Computed values

* S in fcc Au at the Σ = 11 symmetric tilt boundary, GB plane (113), rotation axis [1-10], one solute atom per 0.71 nm²: DFT-r2SCAN (remark: this method missed its lab check) energy change on moving the solute from a substitutional site in bulk Au to the most stable segregation site -0.30 eV